First-principles data

Calculations on VClOF6 (Pm, no. 6) with r2SCAN+D4 yield a total magnetic moment per atom of 0.0 Bohr magnetons per atom.
With r²SCAN, we obtain for AuCu3-type Sn3Y (Pm-3m, no. 221) a width of the photon-energy range with indefinite permittivity of 0.00 eV, a L* of 88 and a smallest principal value of ħω_p of 7.66 eV.
Calculations on Al2In2Ba (I4/mmm, no. 139) with r²SCAN yield a density of 5.23 g/cm^3, a decomposition energy ΔEd (compound minus competing phases) of 32 meV atom⁻¹, a cohesive energy per atom of 3.17 eV per atom and a DOS at EF of 0.23 per eV per atom.
With PBEsol, we obtain for PtNiSr4 (R-3m, no. 166) a calculated bandgap of 0.0 eV.
With PBEsol, from the optical spectrum, we obtain for Zr3Sc2S7 (C2/m, no. 12) (wavelength: 633, thickness: 200) a ħω_p (Drude) of 2.49 eV.
Calculations on AgKBr2 (R-3m, no. 166) with r²SCAN (remark: without LO-TO splitting) yield a maximum zone-center phonon frequency (no LO-TO splitting) of 138 cm-1.
Calculations on TiKPSe5 (C2/m, no. 12) with r2SCAN+rVV10 yield a density of 3.87 g/cm^3, a decomposition energy ΔEd (compound minus competing phases) of -8 meV atom⁻¹ and a cohesive energy per atom of 3.75 eV per atom.
With a calculation of effective masses (r2SCAN on HSE06's structure, without spin-orbit coupling), we obtain for trigonal Mg3As2 a smallest principal effective mass of holes of 0.13 m_0, an effective hole mass mh* along the direction of largest mass of 1.35 m_0, a vertical energy spacing from the valence band edge to the next band below of 0.54 eV, a minimum energy separation to the next conduction band for states near the CBM of 0.57 eV, a closest approach in energy of the top valence band to the next lower band around the VBM of 0.45 eV and an energy of the lowest opposite-spin conduction state above the conduction band minimum of 0.00 eV.
With r2SCAN+rVV10, we obtain for AcSbO (P4/nmm) a total magnetic moment per atom of 0.0 Bohr magnetons per atom.
With r2SCAN+rVV10, we obtain for NaGa5Ge (P4/nmm) a density of 5.53 g/cm^3, a decomposition energy ΔEd (compound minus competing phases) of 167 meV atom⁻¹, a cohesive energy per atom of 2.87 eV per atom and a DOS at EF of 0.37 per eV per atom.
Calculations on Ni2Po2Cl (R-3m, no. 166) with r2SCAN, from the Fermi surface yield a mean free-carrier plasma frequency ωpl of 3.51 eV.
Calculations on Sn2CaBr6 (P-31m, no. 162) with r2SCAN+rVV10 yield an average volume per atom of 34 Å³ per atom.